DFT results

| Compound | Space group | Case | Functional | Remark | Result |
|---|---|---|---|---|---|
| tetragonal ScInAl2N4 | P-4m2, #115 | under 7.5 GPa | TASK | - | computed minimum direct energy gap 3.305 eV |
| tetragonal SrYRu2Ge2 | P4mm, #99 | - | DFT (PBEsol) | - | (ρλ)_ab 21.43 10⁻¹⁶ Ω m²; ρλ along the c-axis 18.84 10⁻¹⁶ Ω m²; Poisson's ratio (Hill) 0.244; aggregate compressional wave velocity V_P 4.109 km s⁻¹; transverse elastic wave velocity in the polycrystal 2.391 km s⁻¹; Debye temperature (elastic) 285.3 K |
| monoclinic Ti7MnGe4 | C2/m, #12 | - | DFT (r2SCAN) | - | frequency of the lowest Γ-point optical mode (negative values denote imaginary frequencies) 33.40 1/cm |
| tetragonal MoAu6Al | P4/mmm, #123 | - | PET-OMat-S (machine-learned potential) | not the ground state | frequency of the lowest Γ-point optical mode (negative values denote imaginary frequencies) 34.14 1/cm |
| cubic CuTiF6 | Fm-3m, #225 | - | SevenNet-0 (machine-learned potential) | - | volume per atom 14.8 A^3/atom |
| monoclinic La4S2TeSeH4 | C2/m, #12 | biaxially strained by -1.5% in the (010) plane | SevenNet-0 (machine-learned potential) | - | volume per atom 19.2 A^3/atom |
| cubic CdLa3O | Pm-3m, #221 | under uniaxial strain of +1% in the [110] direction | hybrid DFT (HSE06) | - | volume per atom 26.5 A^3/atom |
| tetragonal NaCuAsO4 | I-4, #82 | - | MGGAC | - | maximum site-projected spin moment 0.748 Bohr magnetons |